Computed values

trigonal LiBa₃Ta₂O₉ (#164) / r2SCAN / near-Fermi-level density of states (DOS, window half-width ≈ 0.4 eV): 0.636 states/eV per atom
rhombohedral Mg₂Pt₃Ga₂ (#166), Al_Ga defect, on 1 of 14 sublattice sites / PET-OMat-S (machine-learned potential) / substitution energy: -0.71 eV
HfTi3VN5 (Cm), neutral V-on-Ti antisite (site 3 of 3), 30-atom cell, from the pure elements / rVV10 (remark: doubtful: it includes the strain energy of another functional's geometry) / defect formation energy: 1.40 eV
triclinic GaAl₄BP₆ (#1), Cd_Al defect (site 2 of 4), on 1 of 8 sublattice sites / PBEsol / substitution energy: 1.76 eV
Pb4SnSe4Te (R-3m), (11-20) surface, 8.7 Å film / vdW-DF2 / electron affinity χ: 4.04 eV
tetragonal K₄W₂OCl₁₀ (#139) / PBEsol / near-Fermi-level density of states (DOS, window half-width ≈ 0.4 eV): 0.603 states/eV per atom
MgHfCuZn (F-43m), neutral Hf-on-Cu antisite, 32-atom cell, from the pure elements / mBEEF (remark: doubtful: it includes the strain energy of another functional's geometry) / defect formation energy: 1.81 eV
orthorhombic In₆P₅As (#25), neutral V_P defect (site 1 of 3), 24-atom host supercell, chemical potentials taken from the elemental phases / r2SCAN / defect formation energy: 2.93 eV
La2Fe2P2N (C2/m) / r2SCAN / volume: 16.6 A^3/atom
tetragonal AuAgIn₄ (#123) / r2SCAN+SOC / near-Fermi-level density of states (DOS, window half-width ≈ 0.4 eV): 0.322 states/eV per atom
triclinic KGeTe₃ (0 0 1) (#2), film thickness 13.0 Å / HSE06 / ionization energy: 4.04 eV
trigonal Pt₅S₂Se₃Te₅ (#156), neutral V_Se defect (site 2 of 3), 60-atom host supercell, chemical potentials taken from the elemental phases / PET-OMat-S (machine-learned potential) (remark: doubtful: it includes the strain energy of another functional's geometry) / defect formation energy: 1.55 eV
orthorhombic TaIr₅ (1 0 0) (#65), film thickness 3.9 Å / r2SCAN / nearest-neighbor distance averaged over all atoms: 2.558 Å / film thickness (nucleus to nucleus): 2.162 Å / shortest interatomic distance: 2.517 Å
orthorhombic MgRuGa (1 0 0) (#38), film thickness 14.7 Å / HSE06 / electron work function: 4.14 eV
rhombohedral Sb₂Se₂Te (#160), Zr_Sb defect (next to 6 Se), on 1 of 14 sublattice sites / rVV10 / computed maximum bandgap in the neighbourhood of the Fermi energy: 0.405 eV / computed energy separation between the highest filled and lowest empty states: 0.000 eV
orthorhombic IrNi₅Zn₆ (0 1 0) (#65), film thickness 6.1 Å / HSE06 / electron work function: 4.52 eV